ThAl2 (P6/mmm), +1.2% uniaxial strain along [0001] / r2SCAN meta-GGA / density of states within about 0.2 eV of the Fermi level: 0.197 states/eV per atom / mean Fermi velocity: 4.534 10⁵ m/s / energy relative to the unstrained cell: 0.952 meV/atom / uniaxial stress, positive in tension: 1.064 GPa
Cu3PdN (Pm-3m), +1.5% biaxial strain in the (110) plane / DFT (PBE) / density of states within about 0.2 eV of the Fermi level: 0.113 states/eV per atom / energy relative to the unstrained cell: 3.626 meV/atom / mean in-plane stress, positive in tension: 3.362 GPa
PtSbTe₃ (R3̄m, #166) / rev-vdW-DF2 / density of states within about 0.2 eV of the Fermi level: 0.503 states/eV per atom
PdTe2 (P-3m1) / LAK / density of states within about 0.2 eV of the Fermi level: 0.455 states/eV per atom
Ti4AlC2Sn (P-6m2), +6.75% shear strain between [11-20] and [0001] / LAK / density of states within about 0.2 eV of the Fermi level: 0.327 states/eV per atom
Ta₂NbSi₆ (C222, #21), +2.4% uniaxial strain along [010], other dimensions held / DFT (PBEsol) / density of states within about 0.2 eV of the Fermi level: 0.345 states/eV per atom / energy relative to the unstrained cell: 9.081 meV/atom / uniaxial stress, positive in tension: 8.302 GPa
Al₃CoN (R3m, #160) / DFT (PBEsol) / density of states within about 0.2 eV of the Fermi level: 0.687 states/eV per atom / spin polarisation near the Fermi level: -26.76 % / largest spin moment on one atom: 0.469 μB
WCrP₄ (Cm, #8) / r2SCAN meta-GGA / density of states within about 0.2 eV of the Fermi level: 0.167 states/eV per atom